Calculated properties

formula; system; functional; remark; ionization potential (IP) [eV]
InGaS2; sheet, on the lattice of InGaSe2; DFT-PBE; -; 6.15
Sb2Se2Te; sheet, +3% biaxial strain in its plane; DFT (LDA); doubtful; 5.72
InGaSSe; sheet; DFT-PBE; doubtful; 6.03
SbTaC2; sheet; HSEsol; doubtful; 6.64
Hf2Zr3S10; sheet, isotropic in-plane strain of -1.2%; DFT-PBE; -; 6.35
Sc2SeTe2; sheet, uniaxial strain εyy = +1.2%, y in-plane and ⊥ shortest lattice vector; hybrid DFT (HSE06); doubtful; 5.71
In2Sb2STe5; sheet, in the unit cell of Bi2Sb2STe5; HSE06@PBE; doubtful; 5.73
InTe; sheet, +1% biaxial strain in its plane; DFT (LDA); -; 5.57
PbO; sheet; DFT-PBE; -; 4.57
SnPtSe4; sheet; DFT (LDA); -; 5.63
HfSn3Se6S2; sheet; optB86b-vdW; -; 6.19
Hf4P2TeSe3Cl2; sheet; HSE06@PBE; doubtful: the step to a band edge, which was taken from another method's bands, may not hold here; 5.03
In2GaAlSe6; sheet; DFT-PBEsol; -; 5.41
BiSbSe2Te; sheet; HSE06@PBE; -; 5.92
BiSbS3; sheet, +1.6% biaxial strain in its plane; DFT-PBE; doubtful; 6.25
GeSb2Te4; sheet, -0.5% uniaxial strain in its plane, at right angles to a shortest lattice vector; DFT (r2SCAN); doubtful; 4.65
CdInAlO4; sheet; PBE+D3(BJ); doubtful; 4.83
Mo2SSe3; sheet; DFT (LDA); doubtful; 5.37
ZrS2; sheet, isotropic in-plane strain of +2%; PBE0@PBE; -; 7.40
PbSe; sheet; WC; -; 4.52
BiSb3Se2Te4; sheet; DFT-PBEsol; -; 5.03
GeBiSbTe4; sheet, isotropic in-plane strain of +1%; DFT-PBE; doubtful; 4.73
TaNbSe2S2I4; sheet, +3% uniaxial strain in its plane, at right angles to a shortest lattice vector, other dimensions held; DFT-PBEsol; -; 5.11
GaN; sheet; PBE+D4; -; 5.28